Relaxed structures from a DFT study of the reaction WF6 → WF5* + F* (dissociative adsorption) on bare AlN(10-10)

They can include metastable forms and reference structures, such as a clean host or a free molecule. Learned potentials proposed many of the starting structures, and made any amorphous part.

A slab (Al48F6N48W), relaxed in r2SCAN+rVV10 with the first 48 atoms held:
103
Lattice="10.556 0 0 -4.6852 8.7729 0 0 0 27.5" pbc="T T F"
N 8.3 0.931 6.001
N 0.482 2.393 6
N 3.22 3.856 6
N 5.958 5.318 6
N -1.861 6.78 6
N 0.877 8.242 6
Al 1.306 0.851 6.201
Al 4.044 2.313 6.201
Al 6.782 3.775 6.202
Al -1.037 5.237 6.201
Al 1.701 6.699 6.201
Al 4.439 8.161 6.201
Al 6.656 0.716 6.763
N 3.024 0.928 6.84
Al -1.162 2.178 6.763
N 5.762 2.39 6.84
Al 1.576 3.64 6.763
N -2.057 3.853 6.84
Al 4.313 5.102 6.763
N 0.681 5.315 6.84
Al -3.505 6.564 6.763
N 3.419 6.777 6.84
Al -0.767 8.026 6.763
N -4.399 8.239 6.84
N 6.92 0.221 8.64
N -0.898 1.683 8.64
N 1.84 3.146 8.64
N 4.577 4.608 8.64
N -3.241 6.07 8.64
N -0.503 7.532 8.64
Al -0.009 0.019 8.68
Al 2.728 1.482 8.68
Al 5.466 2.944 8.681
Al -2.352 4.406 8.681
Al 0.386 5.868 8.68
Al 3.124 7.33 8.68
Al 5.277 0.003 9.512
N 1.644 0.218 9.535
Al 8.015 1.465 9.512
N 4.381 1.68 9.535
Al 0.197 2.927 9.512
N 7.119 3.143 9.536
Al 2.934 4.389 9.512
N -0.699 4.605 9.535
Al 5.673 5.851 9.512
N 2.039 6.067 9.535
Al -2.146 7.314 9.512
N 4.777 7.529 9.535
Al 1.339 0.739 11.309
Al 4.118 2.223 11.309
N 0.458 2.406 11.314
N 3.223 3.883 11.314
Al -0.99 5.11 11.338
Al 1.781 6.59 11.338
N -1.892 6.778 11.29
N 0.896 8.267 11.29
N 8.281 0.956 11.362
Al 6.828 3.652 11.378
N 5.948 5.347 11.363
Al 4.515 8.054 11.377
N 3.025 0.925 12.105
Al -0.766 8.023 12.085
Al 6.618 0.724 12.239
Al -1.177 2.221 12.229
Al 1.547 3.692 12.152
N 8.465 3.881 12.244
Al 4.286 5.137 12.229
N 0.671 5.334 12.15
Al -3.49 6.6 12.239
N 3.414 6.821 12.243
N 5.706 2.39 12.291
N -4.368 8.285 12.291
Al 2.726 1.49 13.8
N -0.477 7.483 13.79
N 1.851 3.125 13.913
Al 0.42 5.803 14.001
N 6.848 0.202 14.129
N -0.873 1.659 14.066
Al -2.328 4.378 14.132
N 4.584 4.572 14.067
N -3.185 6.119 14.13
Al 3.133 7.294 14.132
Al 0.029 0.003 14.161
Al 5.458 2.901 14.163
Al 7.952 1.566 14.711
Al 5.623 5.959 14.712
Al 0.185 3.031 14.816
Al 2.854 4.456 14.818
N -0.673 4.598 14.821
N 2.03 6.042 14.822
N 7.11 3.112 14.887
Al -1.955 7.346 14.854
N 4.807 7.52 14.887
Al 0.459 8.638 14.852
N 1.849 0.299 14.998
N 4.201 1.552 14.995
F -0.641 7.778 16.176
F 0.859 2.273 16.296
F 3.107 3.472 16.298
W 2.777 1.38 16.538
F 4.35 1.097 17.482
F -2.546 8.689 17.484
F 2.321 2.233 18.123

A slab (Al48F6N48W), relaxed in r2SCAN+rVV10 with the first 48 atoms held:
103
Lattice="10.556 0 0 -4.6852 8.7729 0 0 0 27.5" pbc="T T F"
N 8.3 0.931 6.001
N 0.482 2.393 6
N 3.22 3.856 6
N 5.958 5.318 6
N -1.861 6.78 6
N 0.877 8.242 6
Al 1.306 0.851 6.201
Al 4.044 2.313 6.201
Al 6.782 3.775 6.202
Al -1.037 5.237 6.201
Al 1.701 6.699 6.201
Al 4.439 8.161 6.201
Al 6.656 0.716 6.763
N 3.024 0.928 6.84
Al -1.162 2.178 6.763
N 5.762 2.39 6.84
Al 1.576 3.64 6.763
N -2.057 3.853 6.84
Al 4.313 5.102 6.763
N 0.681 5.315 6.84
Al -3.505 6.564 6.763
N 3.419 6.777 6.84
Al -0.767 8.026 6.763
N -4.399 8.239 6.84
N 6.92 0.221 8.64
N -0.898 1.683 8.64
N 1.84 3.146 8.64
N 4.577 4.608 8.64
N -3.241 6.07 8.64
N -0.503 7.532 8.64
Al -0.009 0.019 8.68
Al 2.728 1.482 8.68
Al 5.466 2.944 8.681
Al -2.352 4.406 8.681
Al 0.386 5.868 8.68
Al 3.124 7.33 8.68
Al 5.277 0.003 9.512
N 1.644 0.218 9.535
Al 8.015 1.465 9.512
N 4.381 1.68 9.535
Al 0.197 2.927 9.512
N 7.119 3.143 9.536
Al 2.934 4.389 9.512
N -0.699 4.605 9.535
Al 5.673 5.851 9.512
N 2.039 6.067 9.535
Al -2.146 7.314 9.512
N 4.777 7.529 9.535
N 8.286 0.954 11.327
Al 4.095 2.204 11.32
Al 6.852 3.663 11.332
N 3.203 3.87 11.316
Al -0.971 5.121 11.335
N 5.941 5.334 11.327
Al 1.764 6.586 11.339
N -1.872 6.806 11.318
Al 4.503 8.057 11.346
N 0.869 8.259 11.313
Al 1.364 0.74 11.354
N 0.467 2.409 11.351
Al 6.644 0.723 12.205
N 3.037 0.961 12.245
Al 9.357 2.195 12.233
N 5.733 2.392 12.184
Al 1.565 3.678 12.206
N -2.062 3.876 12.192
Al 4.268 5.147 12.177
N 0.673 5.335 12.201
Al -3.529 6.61 12.176
N 3.406 6.812 12.202
Al -0.766 8.05 12.181
N -4.413 8.28 12.236
Al 5.538 3.01 13.929
N 6.929 0.19 14.006
N 1.873 3.123 14.05
Al -2.312 4.39 14.042
N 4.544 4.583 13.984
N -3.218 6.057 13.998
N -0.502 7.491 13.981
Al 2.694 1.438 14.05
N 9.599 1.643 14.118
Al 0.413 5.802 14.059
Al 3.168 7.285 14.076
Al 5.86 8.759 14.139
Al 0.129 3.016 14.686
N 7.097 3.203 14.746
Al 5.626 5.92 14.65
Al -2.197 7.415 14.657
N -0.68 4.573 14.832
N 2.03 6.083 14.848
N 1.679 0.199 14.872
Al 7.833 1.581 14.865
Al 2.887 4.492 14.885
N 4.808 7.464 14.86
Al 0.685 8.549 14.863
N 4.532 1.641 14.989
F 3.451 3.627 16.379
F 6.792 1.31 16.492
F 0.221 8.542 16.565
W 4.799 1.939 16.813
F 5.626 3.5 17.276
F 3.14 1.498 17.421
F 5.341 1.236 18.452

A slab (Al48F6N48W), relaxed in r2SCAN+rVV10 with the first 48 atoms held:
103
Lattice="10.556 0 0 -4.6852 8.7729 0 0 0 27.5" pbc="T T F"
N 8.3 0.931 6.001
N 0.482 2.393 6
N 3.22 3.856 6
N 5.958 5.318 6
N -1.861 6.78 6
N 0.877 8.242 6
Al 1.306 0.851 6.201
Al 4.044 2.313 6.201
Al 6.782 3.775 6.202
Al -1.037 5.237 6.201
Al 1.701 6.699 6.201
Al 4.439 8.161 6.201
Al 6.656 0.716 6.763
N 3.024 0.928 6.84
Al -1.162 2.178 6.763
N 5.762 2.39 6.84
Al 1.576 3.64 6.763
N -2.057 3.853 6.84
Al 4.313 5.102 6.763
N 0.681 5.315 6.84
Al -3.505 6.564 6.763
N 3.419 6.777 6.84
Al -0.767 8.026 6.763
N -4.399 8.239 6.84
N 6.92 0.221 8.64
N -0.898 1.683 8.64
N 1.84 3.146 8.64
N 4.577 4.608 8.64
N -3.241 6.07 8.64
N -0.503 7.532 8.64
Al -0.009 0.019 8.68
Al 2.728 1.482 8.68
Al 5.466 2.944 8.681
Al -2.352 4.406 8.681
Al 0.386 5.868 8.68
Al 3.124 7.33 8.68
Al 5.277 0.003 9.512
N 1.644 0.218 9.535
Al 8.015 1.465 9.512
N 4.381 1.68 9.535
Al 0.197 2.927 9.512
N 7.119 3.143 9.536
Al 2.934 4.389 9.512
N -0.699 4.605 9.535
Al 5.673 5.851 9.512
N 2.039 6.067 9.535
Al -2.146 7.314 9.512
N 4.777 7.529 9.535
Al 1.365 0.734 11.341
N 8.28 0.952 11.327
Al 4.099 2.208 11.324
N 0.476 2.413 11.333
Al 6.846 3.66 11.341
N 3.209 3.874 11.318
Al -0.976 5.125 11.343
N 5.944 5.333 11.334
Al 1.762 6.586 11.338
N -1.867 6.808 11.327
Al 4.498 8.049 11.343
N 0.868 8.259 11.306
Al 6.627 0.72 12.201
N 3.033 0.96 12.219
Al 9.369 2.209 12.19
N 5.73 2.4 12.218
Al 1.564 3.69 12.194
N -2.072 3.878 12.211
Al 4.277 5.14 12.193
N 0.668 5.341 12.205
Al -3.518 6.602 12.189
N 3.404 6.803 12.205
Al -0.755 8.053 12.2
N -4.412 8.266 12.211
N 6.902 0.186 14.001
Al 2.658 1.442 14.001
N 9.654 1.652 14.037
Al 5.538 2.981 13.999
N 1.868 3.139 14.022
N 4.566 4.58 14.022
N -3.213 6.055 14.036
N -0.464 7.527 14
Al -2.324 4.374 14.088
Al 0.411 5.83 14.071
Al 3.141 7.288 14.071
Al 5.872 8.751 14.089
Al 7.924 1.545 14.693
Al 0.14 3.034 14.661
Al 5.615 5.958 14.661
Al -2.163 7.432 14.69
N 1.66 0.198 14.823
N 7.126 3.119 14.821
N -0.68 4.581 14.839
N 4.786 7.499 14.84
Al 2.879 4.494 14.876
N 2.031 6.082 14.867
N 4.387 1.672 14.973
Al 0.671 8.627 15
F 3.334 3.641 16.421
F 6.165 0.803 16.486
F -0.54 8.483 16.488
W 4.329 1.795 16.83
F 2.582 1.581 17.311
F 5.468 3.138 17.31
F 4.74 1.03 18.484

A slab (Al48F6N48W), relaxed in r2SCAN+rVV10 with the first 48 atoms held:
103
Lattice="10.556 0 0 -4.6852 8.7729 0 0 0 27.5" pbc="T T F"
N 8.3 0.931 6.001
N 0.482 2.393 6
N 3.22 3.856 6
N 5.958 5.318 6
N -1.861 6.78 6
N 0.877 8.242 6
Al 1.306 0.851 6.201
Al 4.044 2.313 6.201
Al 6.782 3.775 6.202
Al -1.037 5.237 6.201
Al 1.701 6.699 6.201
Al 4.439 8.161 6.201
Al 6.656 0.716 6.763
N 3.024 0.928 6.84
Al -1.162 2.178 6.763
N 5.762 2.39 6.84
Al 1.576 3.64 6.763
N -2.057 3.852 6.84
Al 4.313 5.102 6.763
N 0.681 5.315 6.84
Al -3.505 6.564 6.763
N 3.419 6.777 6.84
Al -0.767 8.026 6.763
N -4.399 8.239 6.84
N 6.92 0.221 8.64
N -0.898 1.683 8.64
N 1.84 3.146 8.64
N 4.577 4.608 8.64
N -3.241 6.07 8.64
N -0.503 7.532 8.64
Al -0.01 0.019 8.68
Al 2.728 1.482 8.68
Al 5.466 2.944 8.681
Al -2.352 4.406 8.681
Al 0.386 5.868 8.68
Al 3.124 7.33 8.68
Al 5.277 0.003 9.512
N 1.644 0.218 9.535
Al 8.015 1.465 9.512
N 4.381 1.68 9.535
Al 0.197 2.927 9.512
N 7.119 3.143 9.536
Al 2.934 4.389 9.512
N -0.699 4.605 9.535
Al 5.673 5.851 9.512
N 2.038 6.067 9.535
Al -2.146 7.314 9.512
N 4.776 7.529 9.535
Al 1.36 0.729 11.331
N 8.284 0.955 11.319
Al 4.105 2.21 11.32
N 0.477 2.416 11.326
N 3.217 3.877 11.315
Al -0.986 5.126 11.346
Al 1.759 6.584 11.339
N -1.871 6.805 11.327
Al 4.498 8.042 11.335
N 0.867 8.259 11.314
Al 6.841 3.665 11.355
N 5.953 5.339 11.352
Al 6.635 0.729 12.182
N 3.038 0.954 12.184
Al -1.187 2.223 12.176
N 5.726 2.398 12.245
Al 1.563 3.702 12.178
N 8.473 3.887 12.236
Al 4.287 5.132 12.206
N 0.66 5.344 12.201
Al -3.499 6.605 12.233
N 3.407 6.795 12.2
Al -0.767 8.041 12.206
N 6.14 8.256 12.191
Al 2.634 1.46 13.931
N 6.954 0.197 13.981
N 9.656 1.657 13.998
N 1.879 3.161 13.985
N 4.576 4.568 14.05
N -0.484 7.506 14.006
Al 5.852 8.749 14.041
Al 5.519 2.947 14.051
Al -2.324 4.388 14.139
Al 0.396 5.804 14.074
N -3.174 6.096 14.118
Al 3.165 7.271 14.057
N 1.606 0.27 14.745
Al 7.958 1.564 14.657
Al 0.166 3.003 14.651
Al 5.636 5.957 14.685
N 2.027 6.088 14.848
N 4.793 7.495 14.831
N 7.114 3.102 14.871
N -0.662 4.541 14.86
Al 2.874 4.489 14.886
Al -2.141 7.53 14.864
Al 0.735 8.559 14.867
N 4.332 1.533 14.989
F 3.285 3.538 16.381
F -1.334 8.245 16.492
F 5.68 0.179 16.567
W 3.939 1.479 16.811
F 2.18 1.656 17.267
F 5.232 2.611 17.416
F 4.219 0.644 18.456

A slab (Al48F6N48W), relaxed in r2SCAN+rVV10 with the first 48 atoms held:
103
Lattice="10.556 0 0 -4.6852 8.7729 0 0 0 27.5" pbc="T T F"
N 8.3 0.931 6.001
N 0.482 2.393 6
N 3.22 3.856 6
N 5.958 5.318 6
N -1.861 6.78 6
N 0.877 8.242 6
Al 1.306 0.851 6.201
Al 4.044 2.313 6.201
Al 6.782 3.775 6.202
Al -1.037 5.237 6.201
Al 1.701 6.699 6.201
Al 4.439 8.161 6.201
Al 6.656 0.716 6.763
N 3.024 0.928 6.84
Al -1.162 2.178 6.763
N 5.762 2.39 6.84
Al 1.576 3.64 6.763
N -2.057 3.853 6.84
Al 4.313 5.102 6.763
N 0.681 5.315 6.84
Al -3.505 6.564 6.763
N 3.419 6.777 6.84
Al -0.767 8.026 6.763
N -4.399 8.239 6.84
N 6.92 0.221 8.64
N -0.898 1.683 8.64
N 1.84 3.146 8.64
N 4.577 4.608 8.64
N -3.241 6.07 8.64
N -0.503 7.532 8.64
Al -0.009 0.019 8.68
Al 2.728 1.482 8.68
Al 5.466 2.944 8.681
Al -2.352 4.406 8.681
Al 0.386 5.868 8.68
Al 3.124 7.33 8.68
Al 5.277 0.003 9.512
N 1.644 0.218 9.535
Al 8.015 1.465 9.512
N 4.381 1.68 9.535
Al 0.197 2.927 9.512
N 7.119 3.143 9.536
Al 2.934 4.389 9.512
N -0.699 4.605 9.535
Al 5.673 5.851 9.512
N 2.039 6.067 9.535
Al -2.146 7.314 9.512
N 4.777 7.529 9.535
N 8.277 0.962 11.335
Al 4.089 2.195 11.31
Al 6.858 3.675 11.308
N 3.211 3.869 11.306
Al -0.999 5.118 11.344
N 5.958 5.341 11.313
Al 1.739 6.589 11.325
N -1.872 6.814 11.335
Al 4.518 8.082 11.327
N 0.853 8.258 11.316
Al 1.387 0.74 11.378
N 0.465 2.406 11.36
N 5.76 2.387 12.136
Al 4.27 5.189 12.125
N 3.399 6.832 12.131
Al 6.634 0.691 12.237
Al 9.355 2.193 12.244
Al 1.583 3.657 12.215
N 0.665 5.299 12.173
Al -3.527 6.608 12.219
Al -0.761 8.062 12.244
N -4.408 8.284 12.236
N 3.052 0.991 12.295
N 8.453 3.868 12.263
Al 5.424 3.087 13.761
N 4.517 4.702 13.896
N 6.912 0.144 14.026
Al 0.336 5.709 13.984
N -3.226 6.065 14.047
Al 3.259 7.297 13.96
N -0.48 7.438 14.007
N 9.583 1.656 14.116
N 1.873 3.192 14.094
Al 8.197 4.399 14.12
Al -4.666 8.771 14.131
Al 2.785 1.511 14.165
Al 0.139 2.99 14.719
Al -2.164 7.44 14.709
Al 5.621 5.945 14.808
N 1.97 6.188 14.773
N 4.803 7.521 14.846
N 1.702 0.237 14.864
Al 7.867 1.445 14.891
N 6.949 3.125 14.881
N -0.716 4.522 14.872
Al 2.904 4.582 14.906
N 4.473 2.068 15.045
Al 1.02 7.883 15.048
F 5.812 4.964 16.251
W 5.554 2.824 16.36
F 3.611 4.002 16.456
F 7.144 1.41 16.561
F 0.535 8.064 16.613
F 4.839 1.574 17.502
F 6.102 3.484 18.037

A slab (Al48F6N48W), relaxed in r2SCAN+rVV10 with the first 48 atoms held:
103
Lattice="10.556 0 0 -4.6852 8.7729 0 0 0 27.5" pbc="T T F"
N 8.3 0.931 6.001
N 0.482 2.393 6
N 3.22 3.856 6
N 5.958 5.318 6
N -1.861 6.78 6
N 0.877 8.242 6
Al 1.306 0.851 6.201
Al 4.044 2.313 6.201
Al 6.782 3.775 6.202
Al -1.037 5.237 6.201
Al 1.701 6.699 6.201
Al 4.439 8.161 6.201
Al 6.656 0.716 6.763
N 3.024 0.928 6.84
Al -1.162 2.178 6.763
N 5.762 2.39 6.84
Al 1.576 3.64 6.763
N -2.057 3.853 6.84
Al 4.313 5.102 6.763
N 0.681 5.315 6.84
Al -3.505 6.564 6.763
N 3.419 6.777 6.84
Al -0.767 8.026 6.763
N -4.399 8.239 6.84
N 6.92 0.221 8.64
N -0.898 1.683 8.64
N 1.84 3.146 8.64
N 4.577 4.608 8.64
N -3.241 6.07 8.64
N -0.503 7.532 8.64
Al -0.009 0.019 8.68
Al 2.728 1.482 8.68
Al 5.466 2.944 8.681
Al -2.352 4.406 8.681
Al 0.386 5.868 8.68
Al 3.124 7.33 8.68
Al 5.277 0.003 9.512
N 1.644 0.218 9.535
Al 8.015 1.465 9.512
N 4.381 1.68 9.535
Al 0.197 2.927 9.512
N 7.119 3.143 9.536
Al 2.934 4.389 9.512
N -0.699 4.605 9.535
Al 5.673 5.851 9.512
N 2.039 6.067 9.535
Al -2.146 7.314 9.512
N 4.777 7.529 9.535
Al 1.36 0.735 11.329
N 8.282 0.946 11.332
Al 4.109 2.203 11.33
N 0.482 2.405 11.317
Al 6.814 3.644 11.346
N 3.21 3.863 11.318
Al -1.012 5.133 11.31
N 5.955 5.341 11.332
Al 1.773 6.621 11.31
N -1.878 6.821 11.333
Al 4.53 8.061 11.346
N 0.852 8.279 11.334
N 0.674 5.327 12.074
Al 6.625 0.74 12.241
N 2.992 0.987 12.237
Al -1.16 2.192 12.2
Al 1.544 3.698 12.165
N 8.477 3.845 12.168
Al 4.3 5.108 12.2
Al -3.508 6.603 12.241
N 3.438 6.791 12.167
N 5.704 2.402 12.284
Al -0.785 8.06 12.267
N -4.377 8.293 12.283
Al 2.602 1.717 13.892
Al 0.474 5.702 13.853
N 6.995 0.169 14.029
N -0.868 1.719 14.024
Al 8.109 4.243 13.974
N 4.531 4.603 14.025
N 7.317 5.979 14.029
Al 3.311 7.319 13.973
N -0.442 7.417 13.972
N 1.721 3.367 14.063
Al 0.053 0.042 14.159
Al 5.413 2.905 14.16
Al 7.983 1.537 14.723
Al 5.631 5.918 14.723
N -0.837 4.769 14.765
N 1.979 6.273 14.765
N 7.076 3.049 14.863
Al -1.698 6.466 14.93
N 4.878 7.513 14.863
Al 1.047 7.932 14.93
N 1.739 0.466 15.039
N 4.123 1.74 15.04
Al 0.021 3.117 14.992
Al 2.874 4.641 14.992
W 3.121 0.747 16.231
F -1.853 7.288 16.427
F 0.449 8.518 16.426
F -0.144 2.56 16.55
F 3.427 4.468 16.551
F 2.337 2.21 17.007
F 3.361 0.296 18.027

A slab (Al48F6N48W), relaxed in r2SCAN+rVV10 with the first 48 atoms held:
103
Lattice="10.556 0 0 -4.6852 8.7729 0 0 0 27.5" pbc="T T F"
N 8.3 0.931 6.001
N 0.482 2.393 6
N 3.22 3.856 6
N 5.958 5.318 6
N -1.861 6.78 6
N 0.877 8.242 6
Al 1.306 0.851 6.201
Al 4.044 2.313 6.201
Al 6.782 3.775 6.202
Al -1.037 5.237 6.201
Al 1.701 6.699 6.201
Al 4.439 8.161 6.201
Al 6.656 0.716 6.763
N 3.024 0.928 6.84
Al -1.162 2.178 6.763
N 5.762 2.39 6.84
Al 1.576 3.64 6.763
N -2.057 3.852 6.84
Al 4.313 5.102 6.763
N 0.681 5.315 6.84
Al -3.505 6.564 6.763
N 3.419 6.777 6.84
Al -0.767 8.026 6.763
N -4.399 8.239 6.84
N 6.92 0.221 8.64
N -0.898 1.683 8.64
N 1.84 3.146 8.64
N 4.577 4.608 8.64
N -3.241 6.07 8.64
N -0.503 7.532 8.64
Al -0.01 0.019 8.68
Al 2.728 1.482 8.68
Al 5.466 2.944 8.681
Al -2.352 4.406 8.681
Al 0.386 5.868 8.68
Al 3.124 7.33 8.68
Al 5.277 0.003 9.512
N 1.644 0.218 9.535
Al 8.015 1.465 9.512
N 4.381 1.68 9.535
Al 0.197 2.927 9.512
N 7.119 3.143 9.536
Al 2.934 4.389 9.512
N -0.699 4.605 9.535
Al 5.673 5.851 9.512
N 2.038 6.067 9.535
Al -2.146 7.314 9.512
N 4.776 7.529 9.535
N 8.277 0.961 11.335
Al 4.089 2.195 11.31
Al 6.858 3.675 11.308
N 3.211 3.869 11.306
Al -0.999 5.118 11.344
N 5.958 5.341 11.313
Al 1.739 6.589 11.325
N -1.872 6.813 11.335
Al 4.517 8.082 11.326
N 0.853 8.258 11.317
Al 1.386 0.739 11.378
N 0.465 2.406 11.36
N 5.76 2.387 12.136
Al 4.27 5.189 12.125
N 3.399 6.832 12.131
Al 6.634 0.691 12.237
Al 9.355 2.193 12.244
Al 1.583 3.657 12.215
N 0.665 5.299 12.173
Al -3.527 6.608 12.219
Al -0.761 8.062 12.245
N -4.408 8.284 12.236
N 3.052 0.991 12.295
N 8.453 3.867 12.264
Al 5.425 3.087 13.761
N 4.518 4.702 13.896
N 6.912 0.144 14.027
Al 0.336 5.708 13.984
N -3.226 6.065 14.046
Al 3.259 7.296 13.96
N -0.48 7.438 14.008
N 9.582 1.656 14.117
N 1.873 3.192 14.094
Al 8.196 4.399 14.12
Al -4.666 8.771 14.131
Al 2.784 1.511 14.164
Al 0.139 2.99 14.719
Al -2.165 7.439 14.709
Al 5.622 5.945 14.808
N 1.971 6.187 14.772
N 4.803 7.521 14.846
N 1.702 0.237 14.865
Al 7.867 1.446 14.892
N 6.948 3.125 14.881
N -0.717 4.522 14.872
Al 2.904 4.582 14.905
N 4.471 2.068 15.043
Al 1.021 7.882 15.049
F 5.817 4.966 16.249
W 5.549 2.822 16.36
F 3.616 4 16.455
F 7.143 1.413 16.564
F 0.54 8.057 16.615
F 4.839 1.564 17.495
F 6.068 3.49 18.042
